Simulation summary

| crystal | space group | theory | result |
|---|---|---|---|
| rutile-type TaO₂ | - | r2SCAN | net moment 0.00 μB per atom |
| CuZrO3 | P21/c | r2SCAN | net moment 0.00 μB per atom |
| Na7BiSn2O10 | C2 | r2SCAN+rVV10 | volume 12.2 Å³ per atom |
| Ni₂WO₅ | P1̄ | r2SCAN+U | volume 11.1 Å³ per atom |